{"compound": "aqueous conversion of [Cd(C2H3N3)2(H2O)4]²⁺ (octahedral, singlet, ligand bound by 2 ring N, protonated at ring N ×2) to [Cd(C2H3N3)2(H2O)3]²⁺ (trigonal bipyramidal, singlet, ligand bound by 2 ring N, protonated at ring N ×2)", "system": "balanced by liquid water; ligand, in any protonation state: 1,2,4-triazole", "method": "r²SCAN-D4/SMD//B3LYP-D4 with no outer waters", "remark": "not checked against measurements", "Gibbs energy change under standard-state conditions at 25 °C [kJ mol⁻¹]": 14.0}
{"compound": "aqueous conversion of [TiO(C3H4O3)(OH)2]²⁻ (distorted trigonal bipyramidal, singlet, ligand bound by 1 alcohol O and 1 carboxyl O) to [Ti(C3H4O3)(OH)4]²⁻ (octahedral, singlet, ligand bound by 1 alcohol O and 1 carboxyl O)", "system": "balanced by liquid water; ligand, in any protonation state: L-lactate", "method": "LC-ωPBE-D3(BJ)/SMD//B3LYP-D4 with no outer waters", "remark": "not checked against measurements", "Gibbs energy change under standard-state conditions at 25 °C [kJ mol⁻¹]": 21.7}
{"compound": "aqueous conversion of [MoO2(C2HO4)(C2H2O4)(C2O4)]⁻ (distorted octahedral, singlet, ligand bound by 4 carboxyl O, protonated at carboxyl O ×3) to [MoO2(C2HO4)3]⁻ (octahedral, singlet, ligand bound by 4 carboxyl O, protonated at carboxyl O ×3)", "system": "balanced by liquid water; ligand, in any protonation state: oxalate", "method": "r²SCAN-D4/SMD//B3LYP-D4 with no outer waters", "remark": "not checked against measurements", "Gibbs energy change under standard-state conditions at 25 °C [kJ mol⁻¹]": 7.6}
{"compound": "aqueous conversion of [Ni(NH2OH)(OH)(H2O)4]⁺ (octahedral, triplet, ligand bound by 1 amine N, protonated at O on N) to [Ni(NH2O)(H2O)4]⁺ (octahedral, triplet, ligand bound by 1 O on N and 1 amine N)", "system": "balanced by liquid water; ligand, in any protonation state: hydroxylamine", "method": "PBE0-D3(BJ)/SMD//B3LYP-D4 with no outer waters", "remark": "not checked against measurements", "Gibbs energy change under standard-state conditions at 25 °C [kJ mol⁻¹]": 29.2}